First-principles data

Task: estimate the MEAM (force field) result for PtCu4 in R-3m, no. 166.
Answer: bulk modulus 167 GPa

Task: estimate the PET-OMAD-S (machine-learned potential) result for PbGeBi2Te5 in P1, no. 1.
Answer: bulk modulus 29 GPa

Q: What does PET-OMAD-S+D3(BJ) (machine-learned potential) give for ordered Mg0.5Zn0.5Br2 in C2/m, no. 12?
A: The bulk modulus is 26 GPa.

Task: estimate the PET-OMat-S (machine-learned potential) result for PbCdSnTe2Se in Cm, no. 8.
Answer: bulk modulus 24 GPa

Task: estimate the SevenNet-0 (machine-learned potential) result for InGaAlAs3 in P3m1, no. 156.
Answer: bulk modulus 52 GPa

Task: estimate the PET-MAD-S 1.6 (machine-learned potential) result for ordered Ba0.5Sr0.5F2 in R-3m, no. 166.
Answer: bulk modulus 66 GPa

Q: What does PET-OMAD-S+D3(BJ) (machine-learned potential) give for ordered Cd0.25Hg0.75Se in P-43m, no. 215?
A: The bulk modulus is 56 GPa.

Task: estimate the PET-MAD-S 1.6 (machine-learned potential) result for CuAg3Br4 in P-43m, no. 215.
Answer: bulk modulus 35 GPa

Task: estimate the GFN1-xTB (tight binding) result for GaAl5AsP5 in Pmm2, no. 25.
Answer: bulk modulus 69 GPa

Task: estimate the PET-OMAD-S (machine-learned potential) result for InGa2AlSbAs3 in Cm, no. 8.
Answer: bulk modulus 57 GPa

Task: estimate the PET-MAD-S 1.6 (machine-learned potential) result for AgAlTe2 in P3m1.
Answer: bulk modulus 43 GPa

Q: What does PET-OMat-S (machine-learned potential) give for InGaSc4N6 in Cm?
A: The bulk modulus is 142 GPa.

Q: What does SevenNet-0 (machine-learned potential) give for Ag2CS3 in Cmc21?
A: The bulk modulus is 23 GPa.

Q: What does DFT (PBE) give for La4PN3 in Pm-3m, no. 221?
A: The bulk modulus is 100 GPa.

Q: What does PET-OMat-S (machine-learned potential) give for Pd5PtGe3 in Amm2, no. 38?
A: The bulk modulus is 151 GPa.

Q: What does MACE-MPA-0 (machine-learned potential) give for Y2TaNbO8 in P2?
A: The bulk modulus is 138 GPa.